Computed values

r²SCAN gives monoclinic SrV4S7 [No. 14] a V–S nearest-neighbor distance of 2.30 Å and a Sr–S nearest-neighbor distance of 3.08 Å.

r²SCAN gives tetragonal MoNi14Ge [No. 123] a Ni–Ni nearest-neighbor distance of 2.46 Å, a Mo–Ni nearest-neighbor distance of 2.50 Å and a Ni–Ge nearest-neighbor distance of 2.50 Å.

r²SCAN predicts that monoclinic Cu2AgZn2Al2 [No. 12] has a Zn–Zn nearest-neighbor distance of 2.56 Å, a Cu–Zn nearest-neighbor distance of 2.57 Å, a Cu–Al nearest-neighbor distance of 2.60 Å and an Ag–Al nearest-neighbor distance of 2.74 Å.

r²SCAN gives Pd5Pt4Zn4 [I4/m] a Pd–Zn nearest-neighbor distance of 2.58 Å and a Pt–Zn nearest-neighbor distance of 2.64 Å.

r2SCAN+rVV10 predicts that Rb2Cu2HgCl6 [C2/m] has a Cu–Cl nearest-neighbor distance of 2.20 Å, a Hg–Cl nearest-neighbor distance of 2.64 Å and a Rb–Cl nearest-neighbor distance of 3.30 Å.

r²SCAN gives cubic Ti2Fe21B6 [No. 225] a Fe–B nearest-neighbor distance of 2.12 Å, a Fe–Fe nearest-neighbor distance of 2.36 Å and a Ti–Fe nearest-neighbor distance of 2.49 Å.

r²SCAN gives Li2PbSnSeS3 [Cm] a Sn–S nearest-neighbor distance of 2.40 Å, a Li–S nearest-neighbor distance of 2.44 Å, a Sn–Se nearest-neighbor distance of 2.52 Å and a Pb–S nearest-neighbor distance of 2.84 Å.

r²SCAN predicts that tetragonal VMnPd6 [No. 123] has a Pd–Pd nearest-neighbor distance of 2.72 Å, a V–Pd nearest-neighbor distance of 2.72 Å and a Mn–Pd nearest-neighbor distance of 2.75 Å.

r²SCAN predicts that orthorhombic Sc9Zr4Al11 [No. 65] has an Al–Al nearest-neighbor distance of 2.80 Å, a Zr–Al nearest-neighbor distance of 2.90 Å, a Sc–Zr nearest-neighbor distance of 2.94 Å and a Sc–Al nearest-neighbor distance of 2.95 Å.

r²SCAN predicts that monoclinic MgGeSiO5 [No. 15] has a Si–O nearest-neighbor distance of 1.63 Å, a Ge–O nearest-neighbor distance of 1.80 Å and a Mg–O nearest-neighbor distance of 1.94 Å.

r²SCAN gives YNi4Zn8 [I4/mmm] a Ni–Zn nearest-neighbor distance of 2.46 Å and an Y–Zn nearest-neighbor distance of 2.91 Å.

r²SCAN gives rhombohedral CaPtAu2Ga4 [No. 166] an Au–Ga nearest-neighbor distance of 2.54 Å, a Pt–Ga nearest-neighbor distance of 2.56 Å and a Ca–Au nearest-neighbor distance of 3.10 Å.

r²SCAN gives cubic MnIrZn2 [No. 225] an Ir–Zn nearest-neighbor distance of 2.61 Å and a Mn–Zn nearest-neighbor distance of 2.61 Å.

r2SCAN+rVV10 predicts that KCuIrBr6 [C2] has a Cu–Br nearest-neighbor distance of 2.48 Å, an Ir–Br nearest-neighbor distance of 2.48 Å and a K–Br nearest-neighbor distance of 3.20 Å.

r2SCAN+rVV10 predicts that orthorhombic Ba2MgHfS5 [No. 36] has a Mg–S nearest-neighbor distance of 2.36 Å, a Hf–S nearest-neighbor distance of 2.45 Å and a Ba–S nearest-neighbor distance of 3.04 Å.

r²SCAN gives orthorhombic Sr2PdPtGa4 [No. 38] a Pd–Ga nearest-neighbor distance of 2.58 Å, a Pt–Ga nearest-neighbor distance of 2.58 Å, a Sr–Pd nearest-neighbor distance of 3.06 Å and a Sr–Pt nearest-neighbor distance of 3.08 Å.